DFT results

O vacancy with added N near the interface of amorphous HfO2 on monolayer WSe2, 2.0 Å into the a-HfO$_{2}$ from interface 1; HSE06+D3(BJ) (remark: one site in one model); net spin magnetic moment in charge state 0: 1 μ_B; nearest-neighbor distance of the N atom, to Hf, charge state 0: 2.161 Å; Q(N) from IAO analysis, charge state 0: -0.73 e; maximum Hirshfeld spin moment on a single atom (N), charge state 0: 0.75 μ_B
an adatom of H on free-standing monolayer 2H-MoTe2; HSE (remark: the same atoms are lower as another defect; such sites, shapes and spins missed their lab check); overall spin moment when the charge is +1: 0.0 μ_B; nearest-neighbor H–Mo distance in charge state +1: 1.73 Å; height of the H atom above the outermost atomic plane (q = +1): 0.03 Å; Bader charge on H (q = +1): -0.21 e; overall spin moment when the charge is 0: 1 μ_B; nearest-neighbor H–Mo distance in charge state 0: 1.72 Å
interstitial H near the HfO$_{2}$/Si(001) interface, 0.9 Å into the Si from interface 1, the upper (001) face of Si against HfO2, bonded to 1 O at charge +1, bonded to 1 Si at charge -1; HSE (remark: one site in one model); net spin magnetic moment in charge state -1: 0.00 μ_B; nearest-neighbor distance of the H atom, to Si, charge state -1: 1.52 Å; Q(H) from IAO analysis, charge state -1: -0.19 e
Zr on W's site beside a vacancy of Se in free-standing monolayer 2H-WSe2; HSE (remark: the spin is unsure; such sites, shapes and spins missed their lab check); overall spin moment when the charge is +1: 3 μ_B; overall spin moment when the charge is 0: 2 μ_B
interstitial H near the a-HfO$_{2}$/a-SiO$_{2}$ interface, amorphous SiO$_{2}$ layer, 2.5 Å away from interface 2, bonded to 1 oxygen when the charge is +1 and to 1 silicon when it is -1; HSE (remark: one site in one model); net spin magnetic moment in charge state +1: 0.00 μ_B; nearest-neighbor distance of the H atom, to O, charge state +1: 0.965 Å; Q(H) from IAO analysis, charge state +1: 0.43 e
oxygen vacancy near the a-HfO$_{2}$/a-InGa$_{3}$Zn$_{2}$O$_{8}$ interface, 0.2 Å from interface 1 in a-HfO$_{2}$, coordinated by 2 Hf and 1 In; HSE (remark: one site in one model); net spin magnetic moment in charge state +2: 0.00 μ_B; shortest distance between neighboring atoms across the vacancy, Hf-In, charge state +2: 3.37 Å
coplanar S vacancy pair on neighbouring sites in free-standing 1T-PtS$_{2}$ monolayer; HSE (remark: such sites, shapes and spins missed their lab check); overall spin moment when the charge is +2: 0.0 μ_B; overall spin moment when the charge is +1: 1 μ_B; overall spin moment when the charge is 0: 0.0 μ_B; overall spin moment when the charge is -1: 1 μ_B
an O vacancy near the interface of amorphous HfO2 on amorphous In2O3, 0.7 Å into the amorphous HfO2 from interface 2, at a site bonded to 2 Hf + 2 In; HSE (remark: one site in one model); net spin magnetic moment in charge state 0: 0.00 μ_B; d$_{min}$(In–In) across the vacancy, q = 0: 3.08 Å
interstitial H near the a-Al$_{2}$O$_{3}$/a-InGaZn$_{4}$O$_{7}$ interface, on the a-InGaZn$_{4}$O$_{7}$ side, 3.9 Å from interface 2, bonds: 1 O at charge +1, 1 In and 1 Zn at charge -1; HSE (remark: one site in one model); net spin magnetic moment in charge state 0: 1 μ_B; Q(H) from IAO analysis, charge state 0: -0.03 e; maximum Hirshfeld spin moment on a single atom (H), charge state 0: 0.56 μ_B
Se site substituted by OH in free-standing 2D 1T-SnSe$_{2}$; HSE (remark: a carrier spreads over the cell; such sites, shapes and spins missed their lab check); overall spin moment when the charge is 0: 1 μ_B
Si on C's site near the interface of SiO2 on the polar faces of 4H-SiC, 5.8 Å into the 4H-SiC from interface 2, the C face, (000-1), of 4H-SiC against SiO2, at a site bonded to 4 Si; HSE (remark: one site in one model); net spin magnetic moment in charge state +2: 0.00 μ_B; length of the shortest bond formed by the Si atom, with Si, in the +2 charge state: 2.177 Å; Q(Si) from IAO analysis, charge state +2: -0.01 e
O vacancy close to the Si(110)/SiO$_{2}$ interface, a-SiO$_{2}$ side, 0.6 Å from interface 2, site with 2 Si nearest neighbors; HSE (remark: one site in one model); net spin magnetic moment in charge state +2: 0.00 μ_B; d$_{min}$(Si–Si) across the vacancy, q = +2: 4.77 Å
vacant O site with 2 N occupying 2 adjacent O sites, near the amorphous SiO$_{2}$/amorphous InGaZnO$_{4}$ interface, 1.2 Å into the a-InGaZnO$_{4}$ from interface 2; HSE (remark: one site in one model); net spin magnetic moment in charge state -2: 0.00 μ_B
interstitial H near the a-Al$_{2}$O$_{3}$/a-In$_{3}$GaZn$_{2}$O$_{8}$ interface, on the a-Al$_{2}$O$_{3}$ side, 0.5 Å from interface 2, bonds: 1 O at charge +1, 1 In and 1 Zn at charge -1; HSE (remark: one site in one model); net spin magnetic moment in charge state 0: 1 μ_B; Q(H) from IAO analysis, charge state 0: 0.03 e; maximum Hirshfeld spin moment on a single atom (H), charge state 0: 0.34 μ_B
free-standing InSe monolayer with Te at the Se site; HSE (remark: such sites, shapes and spins missed their lab check); overall spin moment when the charge is +1: 1 μ_B; nearest-neighbor Te–In distance in charge state +1: 2.80 Å; Bader charge on Te (q = +1): -0.54 e; overall spin moment when the charge is 0: 0.0 μ_B; nearest-neighbor Te–In distance in charge state 0: 2.82 Å; Bader charge on Te (q = 0): -0.56 e
O vacancy with added H near the amorphous HfO$_{2}$/amorphous InGaZnO$_{4}$ interface, 5.7 Å into the a-HfO$_{2}$ from interface 1; HSE (remark: one site in one model); net spin magnetic moment in charge state +1: 0.00 μ_B; nearest-neighbor distance of the H atom, to Hf, charge state +1: 2.008 Å; Q(H) from IAO analysis, charge state +1: -0.33 e
interstitial H near the a-Al$_{2}$O$_{3}$/a-InGa$_{3}$Zn$_{2}$O$_{8}$ interface, amorphous InGa$_{3}$Zn$_{2}$O$_{8}$ layer, 5.5 Å away from interface 2, bonded to 1 oxygen when the charge is +1 and to 2 gallium when it is -1; HSE (remark: one site in one model); net spin magnetic moment in charge state -1: 0.00 μ_B; nearest-neighbor distance of the H atom, to Ga, charge state -1: 1.767 Å; Q(H) from IAO analysis, charge state -1: -0.22 e
oxygen vacancy near the a-HfO$_{2}$/a-Al$_{2}$O$_{3}$ interface, 1.9 Å from interface 2 in a-Al$_{2}$O$_{3}$, coordinated by 3 Al and 1 Hf; HSE (remark: one site in one model); net spin magnetic moment in charge state +2: 0.00 μ_B; shortest distance between neighboring atoms across the vacancy, Al-Hf, charge state +2: 3.15 Å
trivalent Ge center back-bonded to two Ge atoms and one O atom near the Ge(001)/Al$_{2}$O$_{3}$ interface, bottom interface Ge(001)/Al$_{2}$O$_{3}$, no. 2, 0.2 Å on the Ge side; HSE (remark: one site in one model); net spin magnetic moment in charge state 0: 1 μ_B; nearest-neighbor distance of the Ge atom, to O, charge state 0: 1.815 Å; Q(Ge) from IAO analysis, charge state 0: 0.64 e; maximum Hirshfeld spin moment on a single atom (Ge), charge state 0: 0.41 μ_B
interstitial H near the interface of pseudomorphic Al0.25Ga0.75N on GaN(0001), 5.3 Å into the GaN from interface 1, the Ga face, (0001), of GaN against Al0.25Ga0.75N, bonded to 1 N at charge +1, bonded to 3 Ga at charge -1; HSE (remark: one site in one model); net spin magnetic moment in charge state 0: 1 μ_B; Q(H) from IAO analysis, charge state 0: 0.05 e; maximum Hirshfeld spin moment on a single atom (H), charge state 0: 0.36 μ_B
V_O near the a-Al$_{2}$O$_{3}$/β-Ga$_{2}$O$_{3}$($\bar{2}$01) interface, 6.0 Å into the β-Ga2O3 from interface 2, at a site bonded to 4 Ga; HSE (remark: one site in one model); net spin magnetic moment in charge state +1: 1 μ_B; d$_{min}$(Ga–Ga) across the vacancy, q = +1: 3.17 Å; maximum Hirshfeld spin moment on a single atom (Ga), charge state +1: 0.17 μ_B
an O vacancy near the interface of orthorhombic Hf0.5Zr0.5O2(100) on amorphous SiO2, 0.3 Å into the orthorhombic Hf0.5Zr0.5O2 from interface 1, at a site bonded to 1 Hf + 1 Si + 1 Zr; HSE (remark: one site in one model); net spin magnetic moment in charge state -2: 0.00 μ_B; shortest distance between neighboring atoms across the vacancy, Si-Hf, charge state -2: 2.60 Å
free-standing GaSe monolayer with O at the Se site; HSE (remark: such sites, shapes and spins missed their lab check); overall spin moment when the charge is -2: 0.0 μ_B; nearest-neighbor O–Ga distance in charge state -2: 1.79 Å; Bader charge on O (q = -2): -1.28 e
interstitial hydrogen near the interface of a HfO$_{2}$/SiO$_{2}$ stack on Si$_{0.75}$Ge$_{0.25}$(001) strained to the Si lattice, within Si$_{0.75}$Ge$_{0.25}$ at 6.6 Å from interface 4, formed by its lower (001) surface and SiO$_{2}$, with bonds to 2 Si and 1 Si in charge states +1 and -1, respectively; HSE (remark: one site in one model); net spin magnetic moment in charge state 0: 1 μ_B; nearest-neighbor distance of the H atom, to Si, charge state 0: 1.609 Å; Q(H) from IAO analysis, charge state 0: -0.11 e; maximum Hirshfeld spin moment on a single atom (Si), charge state 0: 0.23 μ_B
substitutional O on the Se site in a freestanding puckered GeSe monolayer; HSE (remark: such sites, shapes and spins missed their lab check); overall spin moment when the charge is -1: 1 μ_B; nearest-neighbor O–Ge distance in charge state -1: 1.77 Å; Bader charge on O (q = -1): -1.30 e; overall spin moment when the charge is -2: 0.0 μ_B; nearest-neighbor O–Ge distance in charge state -2: 1.82 Å; Bader charge on O (q = -2): -1.31 e
single Br atom on freestanding 1L h-BN with one V_N defect, penetration transition state, optimized defect has two distinct faces, one denoted upper; RPBE-D3(0) on r2SCAN+rVV10 geometries; M$_{tot}$ (spin): 0.00 μ_B; size of the largest atomic moment that opposes the main one (in its PAW sphere): 0.34 μB; size of the largest atomic moment (in its PAW sphere): 0.34 μB
V on Mo (substitutional) in a freestanding 2H-MoS$_{2}$ monolayer; HSE (remark: such sites, shapes and spins missed their lab check); overall spin moment when the charge is +1: 2 μ_B; nearest-neighbor V–S distance in charge state +1: 2.34 Å; Bader charge on V (q = +1): 1.47 e; overall spin moment when the charge is 0: 1 μ_B; nearest-neighbor V–S distance in charge state 0: 2.32 Å; Bader charge on V (q = 0): 1.47 e
adatom of S on free-standing monolayer WS2 (2H) under 2% biaxial compression; HSE (remark: such sites, shapes and spins missed their lab check); overall spin moment when the charge is 0: 0.0 μ_B; overall spin moment when the charge is -1: 1 μ_B
an adatom of Mo on free-standing monolayer phosphorene; HSE (remark: the same atoms are lower as another defect; such sites, shapes and spins missed their lab check); overall spin moment when the charge is +1: 1 μ_B; nearest-neighbor Mo–P distance in charge state +1: 2.29 Å; height of the Mo atom above the outermost atomic plane (q = +1): 1.36 Å; Bader charge on Mo (q = +1): 0.69 e; overall spin moment when the charge is 0: 2 μ_B; nearest-neighbor Mo–P distance in charge state 0: 2.20 Å
oxygen vacancy near the a-Al$_{2}$O$_{3}$/a-SiO$_{2}$ interface, a-Al$_{2}$O$_{3}$ side, 3.7 Å from interface 1, site with 3 Al nearest neighbors; HSE (remark: one site in one model); net spin magnetic moment in charge state +2: 0.00 μ_B; d$_{min}$(Al–Al) across the vacancy, q = +2: 3.29 Å
H-adatom-decorated Ti_Mo in isolated 1L 2H-MoSe$_{2}$; HSE (remark: the same atoms are lower as another defect; such sites, shapes and spins missed their lab check); overall spin moment when the charge is 0: 1 μ_B; nearest-neighbor Ti–H distance in charge state 0: 1.92 Å; Bader charge on Ti (q = 0): 1.58 e; nearest-neighbor H–Se distance in charge state 0: 1.58 Å; Bader charge on H (q = 0): -0.08 e; overall spin moment when the charge is -1: 0.0 μ_B
free-standing GaS monolayer with C at the S site; HSE (remark: such sites, shapes and spins missed their lab check); overall spin moment when the charge is +2: 0.0 μ_B; nearest-neighbor C–Ga distance in charge state +2: 1.94 Å; Bader charge on C (q = +2): -1.51 e; overall spin moment when the charge is +1: 1 μ_B; nearest-neighbor C–Ga distance in charge state +1: 1.92 Å; Bader charge on C (q = +1): -1.50 e